* Hf$_{2}$Zr (space group No. 63): r2SCAN free-carrier plasma frequency 3.82 eV, rms Fermi velocity ⟨v_F²⟩^(1/2) 4.54 ×10⁵ m/s, product of electrical resistivity ρ and carrier mean free path λ 16.1 ×10⁻¹⁶ Ω m², ω$_{p}$,min 3.12 eV, largest intraband plasma frequency 4.33 eV, product of bulk resistivity and mean free path (ρ$_{0λ}$) along the optimal axis 11.7 ×10⁻¹⁶ Ω m²
* FrK$_{2}$VO$_{4}$ (space group No. 121): r2SCAN+U V/N 20.5 Å³/atom